First-principles data

[r2SCAN] ScSeF [I4/m]: volume = 19.0 Å³ per atom
[PBE] ScVB4 (scandium vanadium boride) [Cmmm]: net magnetic moment = 0.00 μB per atom
[r2SCAN] Co-Ni compound Co5Ni3 [P4/mmm]: density = 9.17 g/cm³, energy above competing phases = 15 meV/atom, cohesive energy = 4.70 eV/atom, states at Fermi level = 0.83 per eV per atom
[r2SCAN+U] Sr4MnO5 (strontium manganese oxide) [I4/m]: calculated least direct gap = 3.19 eV
[r2SCAN+rVV10] beta-OsP4 [P-1]: density = 6.70 g/cm³, energy above competing phases = -37 meV/atom, cohesive energy = 5.03 eV/atom [experiment: density 6.73 g/cm³ (h (triclinic), 298 K, X-ray density)]
[r2SCAN+rVV10] Pa3Ni3Sb4 (protactinium nickel antimonide) [I-43d], no spin: volume = 20.4 Å³ per atom
[r2SCAN] NaCoGeO4 [P21/m]: density = 4.69 g/cm³, energy above competing phases = -34 meV/atom, cohesive energy = 4.75 eV/atom
[r2SCAN+rVV10] (N4H4)(Cl2)2 [P-1]: volume = 14.5 Å³ per atom
[r2SCAN] Y-Fe-Co compound YFeCo [Imma]: largest atomic moment = 2.71 μB, magnetisation = 0.75 T, size of the spin polarisation at Fermi level = 40 %
[r2SCAN] HfMnAs [P4/nmm]: largest atomic moment = 2.57 μB, magnetisation = 0.59 T, size of the spin polarisation at Fermi level = 5 %, lead of parallel spins over the best other order = 35 meV per magnetic atom
[r2SCAN] Ca2BeN2 (calcium beryllium nitride) [I4/mmm]: electronic permittivity by r2SCAN = 5.06
[the learned potential PET-OMATPES, at its own relaxed structure and not DFT's] Ce3Ni4Al8Ge14 (cerium nickel aluminum germanide) [P-3m1]: volume in a learned potential, at its own relaxed structure = 19.90 Å³ per atom, formation energy in a learned potential, at its own relaxed structures = -0.358 eV per atom, energy above rivals in a learned potential, at its own relaxed structures = 96 meV per atom
[PBE] NaHS [P4/nmm]: volume = 22.2 Å³ per atom
[HSE06] SrGeTeO6 [P312]: calculated least direct gap = 5.43 eV, density = 5.26 g/cm³, energy above competing phases = -64 meV/atom
[r2SCAN] KCoS2 (potassium cobalt sulfide) [P21/c]: formation energy = -0.80 eV per atom
[r2SCAN] Cs2Ca2TeO6 [C2/m]: density = 4.61 g/cm³, energy above competing phases = 29 meV/atom, cohesive energy = 4.41 eV/atom